First-principles data

- CaIrAl$_{4}$Si$_{2}$ (calcium iridium aluminum silicide) (No. 123), $\mathrm{Ta_{Ca}}$, 1 of 4 replaced: PET-MAD-S 1.6 (machine-learned potential) substitution energy 4.7 eV
- AsP, $\mathrm{V_{As}}^{0}$ in a sheet, 32-atom simulation cell, P-rich chemical potentials: DFT (r2SCAN) (remark: doubtful: a missing or small moment may come from starting with too little spin, or none) formation energy 3.1 eV